Calculated properties

orthorhombic Mg₂PtO₄ [Imma] was studied in LDA, where its longest O bond length in the first coordination shell equals 2.094 Å.